DFT results

PBEsol at r2SCAN's lattice predicts that C on Si's site next to In on Si's site in diamond cubic Si (Fd-3m) (charge -1, C3v symmetry) has a mean distance from C to 3 Si neighbours (for the defect's C, 64-site cell, one k-point) of 1.951 Å.